First-principles data

Cu2CdSiSe4 [Pmn21], substitutional Sn impurity at the Se site (site 2 of 3), site fraction 1/16
functional: r²SCAN+D3(BJ)
remark: doubtful: it includes the strain energy of another functional's geometry
energy of substitution: 2.55 eV

gamma-magnesium orthogermanate, substitutional Pt impurity at the Ge site, site fraction 1/8
functional: MS-B86bl
computed largest eigenvalue gap in the neighborhood of the Fermi level: 1.373 eV
computed highest occupied to lowest unoccupied eigenvalue gap: 0.000 eV
measured: Mg2GeO4 (spinel, Fd-3m): optical gap = 5.1 eV (film, spectroscopic ellipsometry)

Cs2RbFeF6 [Fm-3m], (110) surface, 6.5 Å film
functional: HSE
average nearest-neighbour interatomic distance: 2.215 Å
z_max − z_min of the slab's atomic positions: 5.155 Å
shortest interatomic distance d_min: 1.894 Å

Sb2Se2Te [R3m], substitutional Ta impurity at the Sb site (next to 6 Se), site fraction 1/14
functional: rVV10
energy of substitution: 0.01 eV

beta-silver gallate(010) surface, film thickness 14.2 Å
functional: EV93
conduction band minimum below the vacuum level: 4.59 eV

GeCu2O4 [C2/c], substitutional B impurity at the Ge site, site fraction 1/4
functional: BEEF-vdW
remark: doubtful
net spin magnetisation per cell: 0.075 μB
maximum local spin moment: 0.479 μB

Cu2SiSeTe2 [Cmc21], (010) surface, 7.0 Å film
functional: WC
remark: doubtful: it includes the strain energy of another functional's geometry
surface energy γ: 0.10 J/m^2

V5Pd(100) surface [C2/m], film thickness 13.3 Å
functional: r²SCAN+SOC
remark: doubtful: it includes the strain energy of another functional's geometry
surface energy γ: 3.12 J/m^2

W2IrCo [P4/mmm], Fe substituting for Co, 1 in 8
functional: BEEF-vdW
density of electronic states g(E) within roughly 0.4 eV on either side of the Fermi level: 0.644 states/eV per atom

ruthenium diboride (RuB2) [Pmmn], substitutional Al impurity at the Ru site, site fraction 1/8
functional: r²SCAN-L
energy of substitution: 1.54 eV

Ba4AgGe [C2/c]
functional: GGA-PBEsol
density of electronic states g(E) within roughly 0.4 eV on either side of the Fermi level: 1.018 states/eV per atom

Rb2MgMnF6 [Fm-3m], neutral Mg monovacancy, 40 atoms per supercell
functional: r²SCAN+rVV10
computed largest eigenvalue gap in the neighborhood of the Fermi level: 2.211 eV
computed highest occupied to lowest unoccupied eigenvalue gap: 0.000 eV